HSE06//r2SCAN+rVV10 run on m-ZrO₂(1̄11) with 4.5 bridging OH nm⁻², after Br substitution of 3.0 OH nm⁻², reaction OH(surface) + HBr(g) → Br(surface) + H2O(g), 1.33 nm² cell (remark: not checked against measurements) finished: mean reaction energy (from zero up to this coverage) = -0.54 eV, mean reaction energy (from 1.5 per nm² up to this coverage) = -0.36 eV
DFT (LDA) run on polar orthorhombic (Pca21) HfO2 with La on 6.25% of the cation sites and Nb on 6.25% of the cation sites, (001) film at +2% biaxial strain, one quasi-random Hf28La2Nb2O64 cell (remark: not checked against measurements) finished: mean static permittivity (at fixed strain) = 25.9, static permittivity normal to the film (at fixed strain) = 25.2, mean optical permittivity = 5.28, static permittivity along the long axis a (at fixed strain) = 22.3, static permittivity along b (at fixed strain) = 30.1, static permittivity along the polar axis c (at fixed strain) = 25.2
harmonic transition-state theory on r2SCAN+rVV10//rev-vdW-DF2 run on the reaction Mo(NH3)Br4* → MoBr4* + NH3* on Mo/N-terminated β-Mo2N(001) (remark: the same calculation in rev-vdW-DF2 missed its lab check on barriers; may include the slab's own magnetism; no saddle was found on the path) finished: log10 of the forward rate constant in s⁻¹ (200 °C) = 4.0, log10 of the forward rate constant in s⁻¹ (300 °C) = 6.3, log10 of the forward rate constant in s⁻¹ (400 °C) = 8.0
r2SCAN+rVV10 run on hydroxylated wurtzite ZnO(0001) (5.6 bridging OH/nm²) following adsorption of 1.8 HF/nm², reaction HF(g) → HF(surface, split or whole), 1.08 nm² cell (remark: not checked against measurements; a rebuilt layer, which a real surface needn't reach; the polar slab has an unscreened field) finished: mean reaction energy (from zero up to this coverage) = -1.81 eV, mean reaction energy (from 0.9 per nm² up to this coverage) = -1.83 eV